Computed values

RhAl (rhodium aluminide) (space group No. 221), V_Rh–C complex, C coordinated by 4 Al and 1 Rh; DFT (r2SCAN) (remark: not checked against measurements); E<sub>b</sub> of interstitial C to the vacancy (no ZPE, E<sub>b</sub> > 0 for attraction): 1.31 eV; interstitial C–vacancy binding energy including zero-point energy (positive = attractive): 1.33 eV